Calculated properties

* a-InGaZnO4 (low density, 4.75 g/cc), In atom (with a share of the trapped electrons; neighbours O at 2.20, 2.21 and 2.22 Å; nearest metal In at 2.81 Å; 2.24 Å from the defect) at an O vacancy (charge 0; the missing O was bonded to 3 In and 1 Ga; nearest metals In at 2.0 Å, Ga at 2.0 Å, In at 2.2 Å, In at 2.5 Å and Zn at 3.5 Å): LAK ΔSCF on r2SCAN geometries (remark: not checked against measurements; a learned potential made the glass) core-level In 3d binding-energy shift (relative to its element's mean in the defect-free film) 0.28 eV
* amorphous GaZnO_x (Ga/Zn = 1/5), Zn atom (neighbours O at 1.90, 1.93, 1.99 and 2.00 Å; nearest metal Zn at 2.74 Å; 4.1 Å from the defect) at an O vacancy holding one H (charge 0; as H on metal; the missing O was bonded to 1 Ga and 3 Zn; nearest metals Ga at 1.7 Å, Zn at 2.0 Å, Zn at 2.0 Å, Zn at 2.2 Å and Zn at 3.1 Å): LAK on r2SCAN geometries (remark: a learned potential made the glass; this form is never the stable one in HSE06) net s spin on the atom (in its PAW sphere) 0.003 electrons, net p spin on the atom (in its PAW sphere) 0.003 electrons, net d spin on the atom (in its PAW sphere) 0.002 electrons